GGA-PBEsol gives the band of the antisymmetric C-H stretch of CH3 bonded to O (4 modes per cell) at the reacting site after the step O-H* + Si(nPr)(OMe)3 → O-Si(nPr)(OMe)2* + MeOH on α-cristobalite SiO2(101) with 4.9 single silanols per nm² (1.6 nm² cell) (remark: such values missed their lab check in r2SCAN+rVV10; the product may have lower forms) a harmonic wavenumber (intensity-weighted mean) of 3034 cm-1.
GGA-PBEsol predicts that the band of the antisymmetric C-H stretch of CH3 bonded to Si (6 modes per cell) at the reacting site after the step Si-H* + SiMe3(NMe2) → Si-SiMe3* + HNMe2 on Si(110), with one H on each top Si atom (1.3 nm² cell) (remark: the product may have lower forms) has a harmonic wavenumber (intensity-weighted mean) of 3031 cm-1.
GGA-PBEsol gives the band of the bend of NH bonded to two Si (the highest in wavenumber of 3 such; one mode per cell) at the reacting site after the step N-H* + SiMe2(NMe2)2 → N-SiMe2(NMe2)* + HNMe2 on β-Si3N4(0001) with 6.0 NH2 and 6.0 NH per nm² (1.5 nm² cell) (remark: such values missed their lab check in r2SCAN+rVV10; the product may have lower forms) a harmonic wavenumber of 1221 cm-1.